KBa2GdO4 in I-42m by DFT-r2SCAN => ρ 5.94 g/cm^3, formation energy with respect to competing phases 300 meV per atom, E_coh 5.08 eV per atom